Simulation summary

| formula | symmetry | case | method | strain energy [meV atom⁻¹] | average in-plane stress (tensile positive) [GPa] |
|---|---|---|---|---|---|
| scheelite yttrium orthoniobate | - | biaxial ε∥ = -2%, (001) plane | PET-MAD-S 1.6 (machine-learned potential) | 10.59 | -7.067 |
| C4H10 | P21/c | -3.6% biaxial strain in the (001) plane | r²SCAN+D3(BJ) | 1.447 | -0.964 |